DFT results

tetragonal BaPd$_2$Cd$_4$ (P4$_2$/mnm) was studied in r2SCAN meta-GGA, where its magnetic moment equals 0.00 μB per atom. Tm2AlGe3 (Pnma) was studied in r2SCAN meta-GGA (remark: 4f moments left out), where its magnetic moment equals 0.00 μB per atom. Within HSE06 hybrid DFT, rhombohedral silver bismuth sulfide (R$\bar{3}$m) is found to have a magnetic moment of 0.00 μB per atom. Within DFT (PBE), cubic copper monotelluride (F$\bar{4}$3m) is found to have a magnetic moment of 0.00 μB per atom. Within r2SCAN meta-GGA, tetragonal Pt$_2$Ga$_7$Si (P$\bar{4}$m2) is found to have a magnetic moment of 0.00 μB per atom. Within r2SCAN+rVV10, monoclinic K$_2$Na(BF$_4$)$_3$ (C2) is found to have a magnetic moment of 0.00 μB per atom. Within r2SCAN+rVV10, NaGeAsTe3 (P3m1) is found to have a magnetic moment of 0.00 μB per atom. tetragonal SrNdON (P4/mmm) was studied in r2SCAN meta-GGA (remark: 4f moments left out), where its magnetic moment equals 0.00 μB per atom. tetragonal Th$_2$Pd$_2$P (I4/mmm) was studied in r2SCAN+rVV10, where its magnetic moment equals 0.00 μB per atom. monoclinic vanadium diphosphide (C2/m) was studied in r2SCAN+rVV10, where its magnetic moment equals 0.00 μB per atom. rhombohedral Sr$_2$AgPBr$_2$ (R$\bar{3}$m) was studied in r2SCAN+rVV10, where its magnetic moment equals 0.00 μB per atom. Within r2SCAN meta-GGA, KTaO2(OH)2 (P31m) is found to have a magnetic moment of 0.00 μB per atom. Within r2SCAN meta-GGA, Na2HfF6 (P-31m) is found to have a magnetic moment of 0.00 μB per atom. cubic Cs$_2$TlYBr$_6$ (Fm$\bar{3}$m) was studied in r2SCAN+rVV10, where its magnetic moment equals 0.00 μB per atom. orthorhombic BaAu$_4$Cd$_2$ (Pnnm) was studied in r2SCAN meta-GGA, where its magnetic moment equals 0.00 μB per atom. tetragonal Sc$_2$GaSe$_2$F$_5$ (I$\bar{4}$m2) was studied in r2SCAN meta-GGA, where its magnetic moment equals 0.00 μB per atom.